First-principles data

HfO2 (amorphous, 6.7 surface OH per nm²), C atom (bonded to 3 H and Al; 0.2 Å below the adsorbate-free surface's top heavy atom) of intact adsorbed AlMe2(OiPr), coverage 0.84 per nm² by r²SCAN+rVV10 (remark: one small patch, and a learned potential made the glass) => minimum C–H bond length 1.09 angstrom, distance from C to its farthest bonded H neighbor 1.10 angstrom, bond length d(C-Al) 1.96 angstrom
clean (110) facet of W, reaction PC4H11O3* → PC4H10O2* + HO* at a full inhibitor layer of butylphosphonic acid (bound by BuPO3H2 → PC4H10O3* + ½ H2; 5.4 per nm²), 1.48 nm² cell by optB88-vdW//r²SCAN+rVV10 (remark: r2SCAN+rVV10 missed its lab check on layers' densities and losses; an unconfirmed saddle; other bonds change too; the initial surface has a lower form) => activation barrier 0.62 eV
AlEt3 adsorbed on Si(110), with one H on each top Si atom, coverage 0.80 per nm², intact by rev-vdW-DF2//r²SCAN+rVV10 (remark: not checked against measurements; counts from the monomer, though the vapour can be largely dimers) => Ead (negative values indicate attraction to the surface) -0.61 eV
an adlayer of CH on Si/Ti-terminated Ti5Si3(0001), 1.44 nm² cell by RPBE//rev-vdW-DF2 (remark: not checked against measurements; the surface itself rearranges; its magnetic state may differ from rev-vdW-DF2's) => mean reaction energy per adsorbate for forming the adlayer from CH4(g) and H2(g), at 9.0 nm⁻² 1.62 eV
MoO2Cl2 on the (110) surface of molybdenum precovered with 7.1 NH species per nm², 1.12 nm² cell by rev-vdW-DF2 (remark: the layer rearranges into a higher form than its reference, and a lower one may exist; an adsorbed state may be short-lived; it may split as it lands; the layer has a lower arrangement that the search missed; the search may have missed a lower arrangement of the layer) => d_min(Mo_ads-Mo_surf) 2.51 angstrom, d(Cl_ads–Mo_surf), shortest 2.59 angstrom, d(O_ads–Mo_surf), shortest 2.10 angstrom, longest intra-adsorbate Mo-Cl bond length 2.53 angstrom, longest intra-adsorbate Mo-O bond length 2.11 angstrom
alpha-alumina (space group #167), complex of a Zn dopant on an Al site and a H interstitial defect, charge 0, atom: O with 1 H at 0.99 Å, 3 Al at 1.88 to 2.11 Å and 1 Zn at 2.40 Å, 1.0 Å from the defect by r²SCAN => ground-state Bader charge of O -1.54 e, Bader charge difference Δq of O (defective minus pristine crystal) 0.14 e
one Cr adatom on unsupported graphene with a four-atom hole (a C and its three first neighbours) whose 6 dangling bonds are each passivated by one H, where it lands by r²SCAN+rVV10 => Bader effective charge of Cr, positive for electron loss 0.97 e, μ_Cr (Hirshfeld) 4.06 μ_B, net spin moment 4 μ_B, minimum Cr–C distance 2.05 angstrom
reaction Al(dmap)* → Al* + dmap* on Al/Ni-terminated NiAl(110), dmap: 1-dimethylamino-2-propoxide by rev-vdW-DF2 (remark: this method missed its lab check; DFT didn't follow the whole path) => activation energy from the adsorbed reactant 1.75 eV
amorphous InGaO_x (In/Ga = 3/1), In atom (bonded to 6 O at 2.07 to 2.52 Å), defect-free, quenched sample 2 by HSE06 on r²SCAN geometries (remark: such values missed their lab check, which had only other elements; a learned potential made the glass; the sign means little, as η is near 1) => ¹¹⁵In quadrupolar coupling constant C_Q -302 MHz
CCCC surface species on an Al3Ta(110) slab with aluminum termination by RPBE//rev-vdW-DF2 (remark: the same calculation in rev-vdW-DF2 missed its lab check) => formation energy ΔEf with respect to gaseous CH4 and H2 8.93 eV
Mn single atom on a free-standing 1H-TaS2 monolayer with a single O-for-S substitution in the top S layer, where it lands from above, in a periodic sheet of 48 atoms by rev-vdW-DF2 => work function on the side with the atom 5.63 eV
bare Cu2O(111), ordered monolayer of the amine C10H6F17N (R-NH2 → RNH2*, R = 1H,1H,2H,2H-perfluorodecyl), 2.15 molecules per nm², 2 per cell by rev-vdW-DF2 (remark: a non-stoichiometric surface may be more stable; includes a rearrangement of the surface) => count of tail torsion angles in the gauche state 0 per cell, average number of bonds between adsorbate and surface, Nb 1 per molecule, bond length ⟨r(N_mol–Cu_surf)⟩ 1.94 angstrom
amorphous Al2O3 between Mo(110) electrodes with 6.2 more O per nm², O atom (bonded to 3 Al at 1.74 to 1.92 Å; 3.1 Å from the defect's centre; 3.5 Å into the amorphous Al2O3 from the electrode's outer plane) at interstitial N (1.3 Å outside the electrode's outer plane) in a stack by r²SCAN ΔSCF (remark: atoms' shifts narrowly missed their lab check; one small model of the interface; the stack has a lower, rebuilt form; includes a wider rearrangement of the stack) => O 1s binding energy shift with respect to the same atom without the defect -0.59 eV
Ru interstitial in a-Hf2Si2O5N2, mean over cells' lowest sites by r²SCAN (remark: not checked against measurements; a learned potential made the glass) => (4+/3+) transition level above the valence band 0.11 eV, (3+/2+) triple donor level above the valence band 0.68 eV, (2+/+) double donor level above the valence band 1.36 eV, (+/0) donor level above the valence band 1.76 eV, acceptor ionization energy (0/-) 2.37 eV
the gas-phase dissociative electron attachment e⁻ + SbF2Br → SbFBr + F⁻ by r²SCAN-D4//ωB97X-D3(BJ) (remark: not checked against measurements) => 0 K thermochemical threshold energy 1.47 eV
adsorbed N2O on a fluorinated monoclinic ZrO2 (-111) surface carrying 18.0 F atoms per nm², coverage 0.75 per nm², intact by RPBE-D3//r²SCAN+rVV10 (remark: not checked against measurements; the surface is metastable, as it has a lower form) => Ead (negative values indicate attraction to the surface) -0.07 eV
ZB gallium arsenide, Ga vacancy, charge -1, spin 1, about C3v symmetry, nucleus: As with 3 Ga at 2.44 to 2.46 Å, with the most spin, mean of 3 alike by HSE06 (remark: probably depends on the cell's size; the isotropic part lacks core polarization; in a test radical the isotropic part was over 25% off the all-electron value) => arsenic-75 hyperfine tensor eigenvalue with the smallest absolute value 142 MHz, principal HFCC A(⁷⁵As), intermediate in magnitude 146 MHz, largest-magnitude principal value of the ⁷⁵As hyperfine tensor 325 MHz
β-ZrNiH (space group #63), r2SCAN structure, axes a < c < b by GGA-PBEsol => areal ballistic conductance for transport normal to the (111) plane 0.847 ×10¹⁵ S/m²
amorphous InGaZnO4, O atom (bonded to 1 In, 1 Ga and 1 Zn; 2.46 Å from the defect) at an O vacancy holding one H (charge -1; as H on metal; the missing O was bonded to 2 In, 1 Ga and 1 Zn; nearest metals Zn at 1.6 Å, Ga at 2.2 Å, In at 2.4 Å, Ga at 3.1 Å and In at 3.3 Å) by r²SCAN (remark: not checked against measurements; a learned potential made the glass; metals trap two of the electrons, and in HSE06 such forms are almost never as stable as charge +1; without the cell's charged background, about 0.2 eV higher per unit of positive charge; with the core hole its sign may differ) => initial-state O 1s binding energy relative to the average for oxygen in the defect-free film -0.46 eV, O 1s binding energy shift without final-state effects, relative to the same atom in the absence of the defect 0.15 eV
B3 aluminum antimonide, N dopant on a Sb site, neutral, 1e20 defects/cm³ by r²SCAN + T-matrix and Boltzmann transport (remark: this method missed its lab check) => κL (300 K, defect mass perturbation only) 32.1 W/m·K, phonon thermal conductivity at 300 K with defect-induced force-constant changes but no mass difference 30.1 W/m·K
the gas-phase reaction CH3Br → CH3 + Br by a collision-limit estimate on PBE0-D3(BJ) (remark: not checked against measurements) => log10 of the upper limit to the high-pressure-limit rate constant (s⁻¹) at 200 °C -15.3, log10 of the upper limit to the high-pressure-limit rate constant (s⁻¹) at 300 °C -9.8, log10 of the upper limit to the high-pressure-limit rate constant (s⁻¹) at 400 °C -5.8
Σ29 (423)[11-2] symmetric tilt grain boundary in diamond-cubic Ge by GGA-PBEsol (remark: not checked against measurements; a lower structure may exist; may depend on the cell's size) => specific grain boundary energy 0.574 J/m2
Ge-S bond oxidation in an aqueous medium with H2O2 as the oxidizing agent (GeS2 represented by a GeH2(OH)-SGeH3 cluster), 3 further explicit waters, etchant at 1 mol/L, multistep oxidation by r²SCAN-D4/SMD//B3LYP-D4 (remark: this method missed its lab check) => relative Gibbs free energy of transition state 4 at 25 °C (Ge–S bond cleavage and H transfer, separated reactants = 0) -107.0 kJ/mol, Gibbs free energy of the product complex relative to the separated reactants at 25 °C -160.2 kJ/mol
amorphous InZnO_x (In/Zn = 1/3), Zn atom (bonded to 4 O; 3.23 Å from the defect) at an O vacancy (charge +2; the missing O was bonded to 3 In and 1 Zn; nearest metals Zn at 1.7 Å, In at 2.6 Å, In at 2.7 Å, In at 2.8 Å and Zn at 3.2 Å) by r²SCAN (remark: not checked against measurements; a learned potential made the glass; includes a lasting rearrangement of the glass; without the cell's charged background, about 0.2 eV higher per unit of positive charge; with the core hole its sign may differ) => initial-state Zn 1s binding energy relative to the average for zinc in the defect-free film 0.16 eV, Zn 1s binding energy shift without final-state effects, relative to the same atom in the absence of the defect 0.13 eV